Calculated properties

Compound	Symmetry	System	Theory	Remark	Result
wurtzite GaN	P63mc	Ca incorporated on the Ga sublattice next to a vacancy on the N sublattice, charge +1, spin 1/2, about Cs symmetry, nucleus: Ga with 4 N at 1.92 to 1.98 Å, 3.02 Å from the atom with the most spin, mean of 2 alike	HSE06 hybrid DFT	-	quadrupole coupling eQVzz/h of ⁶⁹Ga 12.3 MHz; field-gradient asymmetry η 0.66; net spin on the atom (in its Voronoi cell) 0.004 electrons; net s spin on the atom (in its PAW sphere) 0.001 electrons; net p spin on the atom (in its PAW sphere) 0.002 electrons; net d spin on the atom (in its PAW sphere) 0.001 electrons
zinc blende SiC	-	Zn incorporated on the Si sublattice, total magnetic moment 2 μB for q = 0 and 1 μB for q = -1	HSE06 hybrid DFT	the carrier changes its orbital on the way; such barriers missed their lab check, and real ones can be far lower	Marcus capture barrier (electron capture at charge 0) 1.03 eV; Marcus capture barrier (hole capture at charge -1) 0.20 eV
α-Al2O3	-	Cl incorporated on the O sublattice next to Ge incorporated on the Al sublattice, charge +1, spin 1/2, about C1 symmetry, nucleus: Cl with 3 Al at 2.12 to 2.25 Å and 1 Ge at 2.38 Å, part of the defect, 2.38 Å from the atom with the most spin	DD-PBE0 on HSE06 geometries	this charge is never the stable one	quadrupole coupling eQVzz/h of ³⁵Cl 13.6 MHz; net spin on the atom (in its Voronoi cell) 0.067 electrons
clean rutile SnO2(110)	-	ordered monolayer of the phosphonic acid C6H7O3P (R-PO(OH)2 → RPO3H* + H*, R = phenyl, H* on a surface anion), 3.11 molecules/nm², 2 per cell	rev-vdW-DF2	this kind of calculation missed its lab check; sensitive to the slab's thickness; a proton has passed between the heads, so the equation gives their average form	monolayer thickness (from the uncoated surface's top atom to the molecules', not counting H) 5.4 Å
monoclinic HfO2	P21/c	C on O's site next to La on Hf's site, charge +2, spin 1/2, on the O site with 3 Hf at a mean 2.08 Å, about C1 symmetry, nucleus: O with 4 Hf at 2.10 to 2.23 Å, 2.65 Å from the atom with the most spin	r2SCAN on HSE06 geometries	in a test radical the isotropic part was over 25% off the all-electron value	isotropic ¹⁷O hyperfine coupling a -12.3 MHz; axial ¹⁷O hyperfine coupling b (A∥ = a + 2b) -3.11 MHz
clean (10-10) surface of AlN	-	N atom (in C9H17N2Zr; bonded to 2 C and Zr, and to Al of the surface; one of 2 alike) of reacted ZrCp(NMe2)3 (split into C9H17N2Zr (on Al and N) and C2H6N (on Al)), coverage = 0.59/nm2	r2SCAN+rVV10	other products may be lower	shortest bond length N-C 1.48 Å; longest bond length N-C 1.49 Å; bond length N-Zr 2.35 Å; bond length N-Al (to the surface) 1.99 Å; height above the adsorbate-free surface's top heavy atom 1.9 Å
amorphous gallium-zinc oxide (1:5 Ga:Zn)	-	O atom (bonded to 4 Zn at 1.90 to 2.06 Å), defect-free quenched configuration #3	r2SCAN with semicore states	such values missed their lab check; a learned potential made the glass	quadrupole coupling C_Q of ¹⁷O 2.22 MHz
diamond cubic Si	-	interstitial Co atom, q = 0, S = 1/2, approximately D3d symmetry	DD-PBE0 on HSE06 geometries	not HSE06's ground state	net spin on all the Co atoms 1.10 electrons; net spin on all the Si atoms -0.10 electrons
amorphous indium-gallium oxide (2:1 In:Ga)	-	O atom (neighbours Ga at 1.87 Å (which has 4 O), Ga at 1.91 Å (4 O), In at 2.33 Å (6 O), In at 2.37 Å (7 O); 3.96 Å from the defect) at an O vacancy (charge 0; the missing O was bonded to 3 In and 1 Ga; nearest metals In at 2.0 Å, In at 2.1 Å, In at 2.1 Å, Ga at 2.3 Å and Ga at 4.0 Å)	r2SCAN meta-GGA	such values missed their lab check; a learned potential made the glass; it may ionize in a larger cell	quadrupole coupling C_Q of ¹⁷O -3.99 MHz; field-gradient asymmetry η 0.13
amorphous indium-zinc oxide (5:1 In:Zn)	-	O atom (neighbours Zn at 2.11 Å (which has 5 O), Zn at 2.16 Å (4 O), In at 2.17 Å (5 O), In at 2.18 Å (3 O); 2.62 Å from the defect) at an O vacancy (charge 0; the missing O was bonded to 2 In and 1 Zn; nearest metals In at 1.2 Å, In at 2.1 Å, Zn at 2.2 Å, Zn at 3.1 Å and In at 3.4 Å)	r2SCAN meta-GGA	such values missed their lab check; a learned potential made the glass	quadrupole coupling C_Q of ¹⁷O -4.70 MHz; field-gradient asymmetry η 0.04
NbB2	P6/mmm	Pd_{i} migration	PBEsol on r2SCAN geometries	not checked against measurements	migration barrier (within the (001) plane) 3.66 eV; upper bound on the migration barrier (in all three dimensions) 3.66 eV; solution energy at the highest saddle (against bulk Pd) 10.56 eV; energy of the true interstitial above the lowest form, where it takes a host atom's site 3.51 eV; migration barrier as a true interstitial, never resting on a host atom's site 0.15 eV
CaF2	Fm-3m	interstitial H next to interstitial H, charge 0, D3d symmetry, local vibrational mode: the 3rd highest of 3, mainly a rattling of the whole H2 molecule	r2SCAN meta-GGA	-	share of the mode's kinetic energy (on one of the defect's two H) 0.46; share of the mode's kinetic energy (on the other of the defect's two H) 0.46; angle of the motion from a ⟨111⟩ direction (for one of the defect's two H) 3 degrees
reaction cyclo[CCHCHCHCH]* → CHCHCHCHC* on Si-terminated HfSi(210) (axes b < c < a)	-	-	rev-vdW-DF2	a much lower path may exist	C-C distance in the transition state (breaking bond) 2.06 Å; magnitude of the transition state's imaginary frequency (rigid slab) 432 cm-1; net Bader charge on the adsorbate in the transition state -1.96 e; zero-point correction to the forward barrier -0.13 eV
monoclinic ZrO2	P21/c	Al incorporated on the Zr sublattice next to Sc incorporated on the Zr sublattice, charge -1, spin 1/2, about C1 symmetry, nucleus: O with 3 Zr at 2.05 to 2.19 Å, 2.77 Å from the atom with the most spin	HSE06 hybrid DFT	this charge is never the stable one	principal ¹⁷O hyperfine value (smallest in size) -1.80 MHz; principal ¹⁷O hyperfine value (middle in size) -2.09 MHz; principal ¹⁷O hyperfine value (largest in size) -20.0 MHz; core-polarization part of the isotropic ¹⁷O hyperfine coupling 4.91 MHz
hydroxylated bixbyite Y2O3(111), with 3.1 bridging OH per nm²	-	C atom (in CH3O3S; bonded to 3 H and S) of the adsorbed product of the step OH* + MeSO3H → O3SMe* + H2O, coverage 0.52 per nm²	HSE06 ΔSCF on r2SCAN+rVV10 geometries	not checked against measurements; the product may have lower forms	core-level C 1s binding-energy shift (relative to C bonded to 3 H and S in gaseous MeSO3H) -1.34 eV
amorphous In-Ga oxide (In:Ga = 1:1)	-	O atom (bonded to 3 In; 2.45 Å from the defect) at an O vacancy holding two H (charge +2; as one H on metal and a hydroxyl; the missing O was bonded to 2 In and 2 Ga; nearest metals Ga at 2.0 Å, In at 2.3 Å, Ga at 2.3 Å, In at 3.0 Å and In at 3.3 Å)	HSE06 on r2SCAN geometries	such values missed their lab check; a learned potential made the glass	quadrupole coupling C_Q of ¹⁷O 4.50 MHz
gas-phase reaction of MoBr4 with HN(CH3)2 to form Mo(N(CH3)2)Br3 by proton transfer and HBr elimination	-	-	r2SCAN-D4//ωB97X-D3(BJ)	the same calculation in ωB97M-V missed its lab check on transition metals' reaction enthalpies	reaction enthalpy at 298 K 18.4 kJ/mol
Ta4N5	I4/m	Ir_{i} migration	RPBE on r2SCAN geometries	not checked against measurements	migration barrier (along [001]) 4.12 eV; upper bound on the migration barrier (in all three dimensions) 4.19 eV; solution energy at the highest saddle (against bulk Ir) 8.56 eV
α-cristobalite SiO2(101) with 4.9 single silanols per nm²	-	reaction La-O-H* + ZrCl4 → La-O-ZrCl3* + HCl (next cycle's ligand exchange; following O-H* + LaCp3 → O-La(C5H5)2* + CpH and then O-La(C5H5)2* + H2O → O-La(C5H5)(OH)* + CpH and then O-La(C5H5)(OH)* + H2O → O-La(OH)2* + CpH; the grafted La is bonded to two O and two OH of the surface), 1.63 nm² cell	HSE06-D3(BJ)//r2SCAN+rVV10	not checked against measurements; the starting surface has a lower form	adsorption energy before reaction (negative if bound) -2.34 eV; reaction energy (from the separated reactants to the separated products) -0.95 eV; reaction energy (from the separated reactants to the separated products, at the best site found) -1.19 eV; reaction energy (from the separated reactants to the adsorbed products, before desorption) -1.19 eV; desorption energy of the gaseous product 0.25 eV
Ru	Fm-3m	stretched along [111] with all other stress components relaxed to a constant 4 GPa hydrostatic pressure, stress and strain in excess of their hydrostatic values	r2SCAN meta-GGA	past the first instability in r2SCAN	volume change (at 5% tensile strain) 3.3 %; volume change (at 7.5% tensile strain) 5.0 %; volume change (at 10% tensile strain) 6.8 %; volume change (at 12.5% tensile strain) 8.5 %; volume change (at 15% tensile strain) 10.3 %; volume change (at 17.5% tensile strain) 11.9 %
a-InGaZnO (In:Ga:Zn = 2:3:1)	-	Ga atom (bonded to 4 O at 1.84 to 1.87 Å) (the lower in coupling of 2 such), defect-free quenched configuration #5	r2SCAN with semicore states	such values missed their lab check; a learned potential made the glass	quadrupole coupling C_Q of ⁷¹Ga -13.6 MHz
2H-WSe2	-	O incorporated on the Se sublattice next to an interstitial H atom, 2H stacking, experimental cell dimensions, defect charge 0, trigonal C3v configuration	RPBE	-	bond length O-H (at the defect, 72-site cell, one k-point) 0.998 Å
beta-Ga2O3	-	F incorporated on the O sublattice next to Zn incorporated on the Ga sublattice, charge +1, spin 1/2, on the Ga site with 4 O at a mean 1.84 Å and the O site with 3 Ga at a mean 1.91 Å, about C1 symmetry, nucleus: Ga with 4 O at 1.82 to 1.90 Å, 1.9 Å from the atom with the most spin	HSE06 hybrid DFT	-	quadrupole coupling eQVzz/h of ⁶⁹Ga 30.2 MHz; field-gradient asymmetry η 0.69; net spin on the atom (in its Voronoi cell) -0.005 electrons; net s spin on the atom (in its PAW sphere) -0.004 electrons; net p spin on the atom (in its PAW sphere) -0.008 electrons; net d spin on the atom (in its PAW sphere) 0.003 electrons
TaC	Fm-3m	Re migration by the interstitial mechanism	PBEsol on r2SCAN geometries	not checked against measurements	migration barrier (in all three dimensions) 0.89 eV; solution energy at the highest saddle (against bulk Re) 11.64 eV
perovskite BaTiO3 supercell of 8 formula units with 1 Ti replaced by Ga and another 1 by Ta	-	minimum-energy configuration among those sampled, fully optimized, Cm symmetry, a ≤ b ≤ c in pseudocubic notation	DFT-LDA	the same calculation in r2SCAN+rVV10 missed its lab check; the cell is polar, so this may be a frozen ferroelectric's response	soft-mode frequency along a 117 cm-1; soft-mode frequency along b 117 cm-1; soft-mode frequency along c 191 cm-1; soft-mode share of the ionic permittivity along a 0.21; soft-mode share of the ionic permittivity along b 0.21; soft-mode share of the ionic permittivity along c 0.27
MoO2Br2 adsorbate on a tetragonal MoSi2(112) slab with Si termination and a pre-existing Cl adlayer of 8.1 atoms nm⁻²	-	in-plane cell area 1.24 nm²	rev-vdW-DF2	the surface itself rearranges; an adsorbed state may be short-lived; the layer has a lower arrangement that the search missed; may include a further rebuilding of the surface	shortest bond from adsorbate O to surface Si 1.65 Å; longest Mo-Br bond length within the adsorbate 2.44 Å; longest Mo-O bond length within the adsorbate 1.90 Å
uncovered (111) face of iridium	-	band of the Ir-C stretch of CH3 bonded to Ir (one mode per cell) at the reacting site after the step SiMe3* → SiMe2* + Me* (earlier: SiMe3(NMe2) dissociates at its bond to NMe2), in-plane cell area of 1.0 nm²	rev-vdW-DF2	such values missed their lab check in r2SCAN+rVV10; the product may have lower forms	harmonic wavenumber 494 cm-1
reaction Ni(iPr-dad)2(g) + 1/2 [Al(N(CH3)2)3]2(g) → NiAl(s) + 2 iPr-dad(g) + 3/2 HN(CH3)2(g) + 3/2 CH3NCH2(g)	-	iPr-dad: 1,4-diisopropyl-1,4-diazabutadiene	optB88-vdW//rev-vdW-DF2	this method missed its lab check, putting depositions too far uphill	electronic reaction energy 3.43 eV; reaction free energy with each gas at 1 bar (200 °C) 0.06 eV; reaction free energy with each gas at 1 bar (300 °C) -0.59 eV; reaction free energy with each gas at 1 bar (400 °C) -1.23 eV
Al substituting for Ru at the coincidence interface of RuAl(110) with Si-terminated 3C-SiC(111)	-	substituting on the most compressed Ru site, one antisite atom per 1.64 nm², matched at 13:20 surface cells, rotated by 16.1°, SiC strained by 0.8% and -1.3%	r2SCAN meta-GGA	not checked against measurements; an idealized interface, with no sites tried inside the SiC; the host has moments that may be an artifact	segregation energy from a substitutional site in bulk RuAl (negative if bound) 0.35 eV
HF-modified (0.9 nm⁻²) reconstructed a-InGaZnO4 surface with OH	-	recoil ejection of GaF from the surface, 13.96 eV center-of-mass recoil of GaF along the outward normal, with its Ga atom 1.70 Å below the highest atom and 4 Ga-O bonds to the substrate, cell area 1.16 nm², T = 0 K, one trajectory	r2SCAN molecular dynamics	a learned potential made the glass	gain in potential energy (at 10.3 fs) 1.13 eV; gain in potential energy (at 19.3 fs) 2.38 eV; gain in potential energy (at 31.3 fs) 3.90 eV; gain in potential energy (at 43.3 fs) 5.09 eV; gain in potential energy (at 58.3 fs) 6.41 eV; gain in potential energy (at 76.3 fs) 6.93 eV
a-InGaZnO (In:Ga:Zn = 3:2:1)	-	12 O atoms (those within 4 Å of the defect) at an O vacancy (charge 0; the missing O was bonded to 2 In and 1 Ga; nearest metals In at 1.7 Å, In at 1.9 Å, Ga at 2.6 Å, Ga at 3.1 Å and Ga at 3.4 Å)	r2SCAN meta-GGA	not checked against measurements; a learned potential made the glass	mean initial-state O 1s binding-energy shift (relative to the same atoms without the defect) -0.08 eV
vapor-phase oxidative addition (OA) step RhCl(CO)2 + SiHCl3 → RhH(SiCl3)Cl(CO)2	-	-	collision-limit rate theory on r2SCAN-D4//ωB97X-D3(BJ)	the same calculation in ωB97M-V missed its lab check on rates; no saddle was found, and the real rate may be far lower; may be far slower at low pressure	log10 of an upper bound on the rate constant in cm³ molecule⁻¹ s⁻¹ (100 °C, high-pressure limit) -9.6; log10 of an upper bound on the rate constant in cm³ molecule⁻¹ s⁻¹ (200 °C, high-pressure limit) -9.6; log10 of an upper bound on the rate constant in cm³ molecule⁻¹ s⁻¹ (300 °C, high-pressure limit) -9.5; log10 of an upper bound on the rate constant in cm³ molecule⁻¹ s⁻¹ (400 °C, high-pressure limit) -9.5